formula  case  theory  remark  segregation energy at the most stable site, relative to a substitutional site in bulk Mo (negative = favorable segregation) [eV]
Ar at the Σ3 (111)[1-10] symmetric tilt grain boundary in bcc Mo  one solute atom per 0.69 nm²  r²SCAN  this method missed its lab check  -1.91